Simulation summary

At the DFT-r2SCAN level, HgZn7Te8 (Pm) (+1.5% biaxial strain in the (010) plane) shows an electron effective mass of 0.09 m₀.
According to DFT-PBE, Sc4InAl3N8 (C2/m) (+1% uniaxial strain along [100], other dimensions held) has an electron effective mass of 0.47 m₀.
At the DFT-PBE level, ScGe2TaO6 (Amm2) shows an electron effective mass of 0.57 m₀.
According to DFT-PBEsol, BaSrZrTiO6 (Pmm2) (+4.5% biaxial strain in the (001) plane, other dimensions held) has an electron effective mass of 0.81 m₀.
At the PBE+U level, MgTiO₃ (Pm3̄m) shows an electron effective mass of 0.31 m₀.
At the DFT-PBEsol level, ScAl₃O₆ (R3) shows an electron effective mass of 2.40 m₀.
At the DFT-PBEsol level, Cd3Mg4S4Se3 (R3m) shows an electron effective mass of 0.17 m₀.
Measurements on unstrained SnSe2 (trigonal, P-3m1) find an electron mass of 2.9 m_e (density-of-states). According to PBE+D3(BJ), CdI2-type SnSe₂ (shear strain of +2.25% between the [112̄0] and [11̄00] directions) (remark: doubtful: the gap is so narrow that the bands may be inverted) has an electron effective mass of 0.26 m₀.
According to DFT-PBE, GaAlO₃ (Cm) has an electron effective mass of 0.31 m₀.
According to r2SCAN+rVV10, a sheet of ordered GeSe₀.₅Te₀.₅ (biaxially strained in plane by +1.5%) has an electron effective mass of 0.20 m₀.
At the DFT-PBE level, ordered Sn₀.₅Si₀.₅O₂ (P2₁) (uniaxial strain ∥ [010]: +1.5%) shows an electron effective mass of 0.60 m₀.
According to DFT-PBE, ordered Mg₀.₅Zn₀.₅O (P3m1) (uniaxial strain ∥ [0001]: +1.6%) has an electron effective mass of 0.26 m₀.